compound  space group  system  method  remark  formation energy [eV]
orthorhombic barium zirconate  Cmmm  neutral O monovacancy (V_O) (site 2 of 2), 30-atom supercell at +1.2% equibiaxial strain parallel to (110), pure elements as reservoirs  SevenNet-l3i5 (machine-learned potential)  -  6.42
TaMoS3Se  P3m1  neutral S-on-Ta antisite, 24-atom cell, from the pure elements  DFT-PBEsol  doubtful: it includes the strain energy of another functional's geometry  4.31
trigonal Sn2SiGe3  P3m1  neutral Ge monovacancy (V_Ge) (next to 1 Ge and 3 Si), 24-atom supercell, referenced to the pure elements  DFT-r2SCAN  doubtful: it includes the strain energy of another functional's geometry  1.78
tetragonal HfSi4C5  I-4  neutral C interstitial (C_i), 40-atom supercell, referenced to the pure elements  PW91  doubtful: it includes the strain energy of another functional's geometry  4.79
SnSiO4  P2  neutral Sn vacancy (site 1 of 2), 36-atom cell, from the pure elements  SevenNet-0+D3(BJ) (machine-learned potential)  -  8.09
tetragonal YSi2TaO8  I-4m2  neutral O monovacancy (V_O) (site 1 of 2), 36-atom supercell, referenced to the pure elements  DFT-r2SCAN  -  6.11
Nb2AlC MAX phase  -  neutral C monovacancy (V_C), 32-atom supercell, referenced to the pure elements  DFT-r2SCAN  -  2.65
Mo2Se3Te  P3m1  neutral Te interstitial, 24-atom cell, from the pure elements  DFT (LDA)  doubtful: it includes the strain energy of another functional's geometry  2.94
Ba3AlNbO7  I4mm  neutral Ba interstitial, 24-atom cell, from the pure elements  SevenNet-0 (machine-learned potential)  -  3.59
trigonal CdHgTe2  P3m1  neutral Te monovacancy (V_Te) (next to 1 Cd and 3 Hg), 36-atom supercell, referenced to the pure elements  DFT-PBE  -  2.04
trigonal W2S3Se  P3m1  neutral interstitial H (H_i), 24-atom supercell, referenced to the pure elements  r²SCAN+D3(BJ)  -  1.52
cobalt triantimonide skutterudite  -  neutral Co monovacancy (V_Co), Sb-rich limit, 32-atom supercell  SCAN  doubtful: it includes the strain energy of another functional's geometry  1.43
SnBiSbTe4  -  neutral Bi-on-Sn antisite in a sheet, 28-atom cell, from the pure elements  DFT-PBE  -  0.68
hexagonal In2Bi  P-6m2  neutral Bi-on-In antisite (Bi_In) (14-fold site), Bi-rich limit, 27-atom supercell  DFT-PBEsol  -  0.14
monoclinic Sn2GeSi3N8  Pm  neutral Sn monovacancy (V_Sn) (site 2 of 2), 28-atom supercell, referenced to the pure elements  SevenNet-l3i5 (machine-learned potential)  -  7.20
orthorhombic titanium trialuminide  Cmmm  neutral Al-on-Ti antisite (Al_Ti), Ti-rich limit, 36-atom supercell  PET-OMat-S (machine-learned potential)  -  1.43